GGA-PBEsol predicts that Sr₂Zn₃Al (P-6m2, #187) (-2% biaxial strain in the (11-20) plane) (remark: doubtful) has an energy difference ΔE with respect to the unstrained lattice of 5.787 meV/atom. mBEEF predicts that CrCu₃ (I4/mmm, #139) (remark: not the ground state) has a magnetic moment per atom of 1.02 μB per atom. GGA-PBEsol predicts that CdS2O7 (P-1) (remark: doubtful) has a harmonic mean of the directional hole effective masses of 3.414 m_e. SOGGA predicts that FePt9Cu2 (P4/mmm) (remark: doubtful: it includes the strain energy of another functional's geometry) has an E_f of -0.14 eV atom⁻¹. GGA-PBEsol predicts that Sc₆Zn₅Al (Cmmm, #65) has a near-Fermi-level density of states (DOS, window half-width ≈ 0.4 eV) of 0.791 states/eV per atom. MS-B86bl gives LiZr₃O₆ (Cm, #8) (remark: doubtful: it includes the strain energy of another functional's geometry) an E_f of -2.98 eV atom⁻¹. HSE06+D3 predicts that krypton (Fm-3m, #225) (at 6 GPa) has a cell length a of 4.979 Å, a ρ of 4.508 g cm⁻³, a mean nearest-neighbor separation of 3.521 Å, a smallest first-neighbour distance of krypton of 3.521 Å, a distance from Kr to its farthest first-shell neighbor of 3.521 Å and a relative volume change of -43.41 %. In experiments on Kr (fcc, Fm-3m) at ambient pressure, a = 5.71 Å (92 K). In experiments on Kr (solid, Fm-3m) at ambient pressure, the density is 3.09 g/cm³ (solidified gas). HSEsol gives Ti₂WAl₂ (C2/m, #12) (-2.4% biaxial strain in the (001) plane) a near-Fermi-level density of states (DOS, window half-width ≈ 0.2 eV) of 0.432 states/eV per atom, an energy difference ΔE with respect to the unstrained lattice of 18.58 meV/atom and a mean biaxial stress (tension positive) of -8.371 GPa. DFT-LDA gives Ga₃PAs₂ (Immm, #71) an atomic volume of 17.6 A^3/atom. MACE-MPA-0 (machine-learned potential) predicts that RuCo5 (Cmmm) has an atomic volume of 11.5 A^3/atom. LDA (VWN) predicts that fcc iron (-0.5% uniaxial strain along [110]) has a magnetic moment per atom of 2.43 μB per atom. Experiment gives Fe (fcc, Fm-3m) a saturation moment per atom of 2.5 μB (film, metastable fcc, epitaxial, high-spin, lattice constant 3.65 A). DFT-LDA predicts that V₄Mo₃Ir (P4/mmm, #123) has an atomic volume of 13.6 A^3/atom. HSE06 hybrid DFT gives MnCuCo₄Sn₂ (P4/mmm, #123) (+0.75% biaxial strain in the (001) plane) (remark: doubtful: it relaxed to a cell whose proportions differ from the given one's by over 8%) a calculated energy gap of 0.00 eV. PET-OMat-S (machine-learned potential) gives In₃GaS₄Te₂ (Cm, #8) (at 3 GPa) an atomic volume of 27.2 A^3/atom. GGA-PBEsol predicts that Hf₂N₂Se (P6₃/mmc, #194) has an atomic volume of 14.7 A^3/atom. r2SCAN meta-GGA gives cubic sodium niobate (at 4 GPa) (remark: doubtful) an average electron effective mass of 0.42 m_e. GGA-PBEsol predicts that Mn₃Cr₅Fe₃Si₅ (R3m, #160) (+3% biaxial strain in the (0001) plane, other dimensions held) (remark: doubtful) has a magnetic moment per atom of 0.03 μB per atom. optPBE-vdW gives Cu₃Co₄Si (I4/mmm, #139) a magnetic moment per atom of 0.42 μB per atom. optB88-vdW gives RhNi₆AgAl₈ (Cmmm, #65) (remark: doubtful: it includes the strain energy of another functional's geometry) an E_f of -0.61 eV atom⁻¹. MVS predicts that Hf₃Rh₅ (Pbam, #55) has a near-Fermi-level density of states (DOS, window half-width ≈ 0.4 eV) of 0.408 states/eV per atom. MACE-MPA-0 (machine-learned potential) gives CoPd₄Ni₈ (C2/m, #12) an atomic volume of 12.4 A^3/atom. GGA-PBEsol gives MgHg₂Zn₃Te₆ (P3m1, #156) an average electron effective mass of 0.04 m_e. GGA-PBEsol predicts that ordered Mg₀.₇₅Cd₀.₂₅F₂ (Cmmm, #65) (+3% biaxial strain in the (100) plane, other dimensions held) (remark: without LO-TO splitting) has an ω_max(Γ) of 462 cm-1. EAM (force field) predicts that CoCu₄Ti₇ (Cmm2, #35) (remark: without LO-TO splitting) has an ω_max(Γ) of 343 cm-1.